the gas-phase dissociation Rh(Me-amd) → Rh + Me-amd, Me-amd: N,N'-dimethylacetamidinato by B2GP-PLYP-D3(BJ)//ωB97X-D3(BJ) (remark: not checked against measurements; a ground state's spin is unsure; spin-contaminated; an atom's spin-orbit lowering may be too small) => dissociation energy at 0 K 2.98 eV
the gas-phase dissociation SnH(NH2)2 → Sn(NH2)2 + H by ωB97M-V//ωB97X-D3(BJ) (remark: not checked against measurements) => dissociation energy at 0 K 1.05 eV
gas-phase dissociation MoCl5(SMe) → MoCl5 + SMe by PBE0-D3(BJ)//ωB97X-D3(BJ) (remark: not checked against measurements) => dissociation energy at 0 K 0.85 eV
gas-phase dissociation SiPhCl2 → SiCl2 + Ph by B2GP-PLYP-D3(BJ)//ωB97X-D3(BJ) (remark: not checked against measurements) => dissociation energy at 0 K 2.58 eV